Calculated properties

| formula | system | method | remark | result |
|---|---|---|---|---|
| a Ga vacancy near the interface of pseudomorphic Al0.25Ga0.75N on GaN(0001) | 4.2 Å into the GaN from interface 2, the N face, (000-1), of GaN against Al0.25Ga0.75N, at a site bonded to 4 N | HISS | one site in one model; a metastable level in HSE06; the defect moves or rebonds away from this site; a broken-symmetry spin state; the same calculation in HSE06 missed its lab check | transition level above valence band of GaN (+2/+1) 0.30 eV |
| N-vacancy defect near the interface between Si3N4 and GaN(1-100) | 5.2 Å into the amorphous Si3N4 from interface 2, at a site bonded to 3 Si | r2SCAN | one site in one model; a metastable level in HSE06; its rebonding leaves an atom further out short of a bond; the same calculation in HSE06 missed its lab check | transition level above valence band of GaN (+3/+2) 2.20 eV; transition level above valence band of GaN (+2/+1) 1.69 eV |
| Ga vacancy near the GaN(0001)/HfO2 interface | 6.1 Å into the GaN from interface 1, the Ga face, (0001), of GaN against HfO2, at a site bonded to 4 N | HISS | one site in one model; a metastable level in HSE06; the defect moves or rebonds away from this site; a broken-symmetry spin state; the same calculation in HSE06 missed its lab check | transition level above valence band of GaN (+2/+1) 1.03 eV |
| a Ga vacancy with added H near the interface of Al2O3 on GaN(0001) | 0.8 Å into the GaN from interface 1, the Ga face, (0001), of GaN against Al2O3 | r2SCAN | one site in one model; the same calculation in HSE06 missed its lab check | transition level above valence band of GaN (-1/-2) 1.26 eV |
| Ga dangling bond (backed by three N) with Si in place of the Ga near the interface of SiO2 on GaN(1-100) | 0.6 Å into the GaN from interface 1 | r2SCAN | one site in one model; the same calculation in HSE06 missed its lab check | transition level above valence band of GaN (+2/+1) 0.95 eV; transition level above valence band of GaN (+1/0) 2.26 eV |